At the rev-vdW-DF2 level, an ordered monolayer of the phosphonic acid C6H7O3P (R-PO(OH)2 → RPO3* + H2, R = phenyl) on bare W(110) surface (3.54 molecules per nm², 1 per cell) shows a mean molecule–substrate bond count of 3 per molecule and an avg. bond length, adsorbate O to substrate W of 2.07 Å.

According to rev-vdW-DF2, an ordered monolayer of the carboxylic acid C13H10O2 (R-COOH → RCOO* + H*, R = biphenyl-4-yl, H* on a surface anion) on bare anatase TiO2(101) (2.58 molecules per nm², 1 per cell) has a mean molecule–substrate bond count of 2 per molecule and an avg. bond length, adsorbate O to substrate Ti of 2.08 Å.

According to rev-vdW-DF2, an ordered monolayer of the phosphonic acid C6H7O3P (R-PO(OH)2 → RPO3* + H2, R = phenyl) on bare Ru(0001) surface (3.17 molecules per nm², 1 per cell) has a mean molecule–substrate bond count of 3 per molecule and an avg. bond length, adsorbate O to substrate Ru of 2.05 Å.

At the rev-vdW-DF2 level, an ordered monolayer of the thiol C2H6S (R-SH → RS* + ½ H2, R = ethyl) on bare Cu(111) surface (5.21 molecules per nm², 2 per cell) (remark: without the metal adatoms that real thiolates bind) shows a mean molecule–substrate bond count of 2.5 per molecule and an avg. bond length, adsorbate S to substrate Cu of 2.33 Å.

According to rev-vdW-DF2, an ordered monolayer of the thiol C12H10S (R-SH → RS* + H*, R = biphenyl-4-yl, H* on a surface anion) on bare Cu2O(111) surface (4.84 molecules per nm², 3 per cell) (remark: a non-stoichiometric surface may be more stable; the molecules pull a cation off the surface, and may etch it) has a mean molecule–substrate bond count of 2 per molecule and an avg. bond length, adsorbate S to substrate Cu of 2.18 Å.

According to rev-vdW-DF2, an ordered monolayer of the phosphonic acid C12H11O3P (R-PO(OH)2 → RPO3H* + H*, R = biphenyl-4-yl, H* on a surface anion) on bare (0001) surface of α-Al2O3 (5.11 molecules per nm², 2 per cell) (remark: protons moved, so the layer isn't quite the equation's product; includes a rearrangement of the surface) has a mean molecule–substrate bond count of 3 per molecule and an avg. bond length, adsorbate O to substrate Al of 1.83 Å.

At the rev-vdW-DF2 level, an ordered monolayer of the silanetriol C6H3F5O3Si (O-H* + R-Si(OH)3 → O-Si(OH)2R* + H2O, R = pentafluorophenyl) on α-cristobalite SiO2(101) with 4.9 Q³ silanols per nm² (2.45 molecules per nm², 1 per cell) (remark: the silanes aren't cross-linked) shows a mean molecule–substrate bond count of 1 per molecule and a bond length between the molecule's anchoring Si atom and the substrate O of 1.64 Å.

At the rev-vdW-DF2 level, an ordered monolayer of the thiol C6HF5S (R-SH → RS* + ½ H2, R = pentafluorophenyl) on bare Au(111) surface (3.92 molecules per nm², 2 per cell) (remark: without the metal adatoms that real thiolates bind; without the herringbone reconstruction) shows a mean molecule–substrate bond count of 2.5 per molecule and an avg. bond length, adsorbate S to substrate Au of 2.57 Å.

At the rev-vdW-DF2 level, an ordered monolayer of the thiol C12H10S (R-SH → RS* + H*, R = biphenyl-4-yl, H* on a surface anion) on bare monoclinic ZrO2(-111) substrate (4.51 molecules per nm², 2 per cell) (remark: protons moved, so the layer isn't quite the equation's product) shows a mean molecule–substrate bond count of 1 per molecule and an avg. bond length, adsorbate S to substrate Zr of 2.83 Å.

According to rev-vdW-DF2, an ordered monolayer of the phosphonic acid C6H7O3P (R-PO(OH)2 → RPO3* + H2, R = phenyl) on bare TiN(100) surface (4.48 molecules per nm², 2 per cell) has a mean molecule–substrate bond count of 3 per molecule and an avg. bond length, adsorbate O to substrate Ti of 1.98 Å.

According to rev-vdW-DF2, an ordered monolayer of the thiol C2H6S (R-SH → RS* + H*, R = ethyl, H* on a surface anion) on bare monoclinic HfO2(001) (2.53 molecules per nm², 2 per cell) has a mean molecule–substrate bond count of 2 per molecule and an avg. bond length, adsorbate S to substrate Hf of 2.71 Å.